Simulation summary

Formula  System  Theory  Remark  Segregation energy from the film's middle (negative if favorable) [eV per In]
freestanding (10-10)-oriented film of wurtzite GaN (P63mc, 6 cation layers thick)  2×1 cell, bare, 1 In_Ga per 33 Å² cell, dopants in the second cation layer  r2SCAN+rVV10  this method missed its lab check  -0.082